DFT results

Compound & System & Theory & Remark & Result \\
\hline
underdense amorphous InGaZnO$_4$ of density 4.75 g/cm³ & In atom (bonded to 4 O; 3.24 Å from the defect) at interstitial H (charge +1; as a hydroxyl; nearest metals Zn at 2.5 Å, In at 2.6 Å, Zn at 2.6 Å, In at 2.8 Å and In at 3.0 Å) & DFT (r2SCAN) & such values missed their lab check, which had only other elements; a learned potential made the glass & quadrupole coupling C_Q of ¹¹⁵In 333 MHz; field-gradient asymmetry η 0.26 \\
amorphous indium gallium zinc oxide with an atomic ratio of In:Ga:Zn = 10:1:1 & In atom (bonded to 6 O; 3.86 Å from the defect) at interstitial H (charge -1; as H on metal; nearest metals In at 1.8 Å, In at 2.1 Å, In at 2.8 Å, In at 2.8 Å and In at 2.8 Å) & DFT (r2SCAN) & such values missed their lab check, which had only other elements; a learned potential made the glass; usually not the lowest form at this charge & quadrupole coupling C_Q of ¹¹⁵In 120 MHz; field-gradient asymmetry η 0.48 \\
amorphous indium gallium zinc oxide with an atomic ratio of In:Ga:Zn = 4:1:1 & In atom (bonded to 6 O and 1 H; to 7 O without the defect; 2.45 Å from the defect) at interstitial H (charge -1; as H on metal; nearest metals In at 1.9 Å, In at 2.2 Å, In at 2.5 Å, In at 2.6 Å and Zn at 3.2 Å) & HSE06 on r2SCAN geometries & such values missed their lab check, which had only other elements; a learned potential made the glass; usually not the lowest form at this charge; includes a lasting rearrangement of the glass & quadrupole coupling C_Q of ¹¹⁵In -145 MHz \\
amorphous indium-gallium oxide (3:1 In:Ga) & In atom (bonded to 5 O and 1 H; to 6 O without the defect; 2.44 Å from the defect) at an O vacancy holding one H (charge +1; as H on metal; the missing O was bonded to 4 In; nearest metals In at 2.0 Å, In at 2.4 Å, In at 2.5 Å, In at 2.6 Å and In at 3.2 Å) & DFT (r2SCAN) & such values missed their lab check, which had only other elements; a learned potential made the glass & quadrupole coupling C_Q of ¹¹⁵In 118 MHz; field-gradient asymmetry η 0.80 \\
amorphous In2O3 & In atom (bonded to 5 O and 1 H; to 6 O without the defect; 2.07 Å from the defect) at an O vacancy holding two H (charge 0; as two H on metals; the missing O was bonded to 4 In; nearest metals In at 2.0 Å, In at 2.2 Å, In at 2.3 Å, In at 2.6 Å and In at 3.7 Å) & HSE06 on r2SCAN geometries & such values missed their lab check, which had only other elements; a learned potential made the glass & quadrupole coupling C_Q of ¹¹⁵In 369 MHz \\
amorphous In-Ga-Zn oxide (In:Ga:Zn = 4:2:3) & In atom (bonded to 5 O; to 6 O without the defect; 2.46 Å from the defect) at an O vacancy (charge +2; the missing O was bonded to 2 In and 2 Zn; nearest metals Zn at 2.3 Å, In at 2.5 Å, Zn at 2.6 Å, In at 3.1 Å and In at 3.3 Å) & DFT (r2SCAN) & such values missed their lab check, which had only other elements; a learned potential made the glass & quadrupole coupling C_Q of ¹¹⁵In 322 MHz; field-gradient asymmetry η 0.32 \\